First-principles data

Compound & Symmetry & Functional & G-modulus [GPa] & Young's modulus [GPa] \\
\hline
Y2Fe2Al & Immm & r2SCAN meta-GGA & 36 & 91 \\
Ca2ScS4 & Cmmm & r2SCAN meta-GGA & 21 & 55 \\
ZnSn2Sb2 & Imma & r2SCAN+rVV10 & 25 & 64 \\
AgFe3S5 & P21 & r2SCAN meta-GGA & 16 & 40 \\
NaV2O4 & Cmcm & r2SCAN meta-GGA & 82 & 210 \\
Fe2O(AsO4) & C2/c & r2SCAN+U & 50 & 131 \\
MnCo & Imma & r2SCAN meta-GGA & 84 & 210 \\
CdCoMn2Ti2O8 & Imm2 & r2SCAN+U & 50 & 134 \\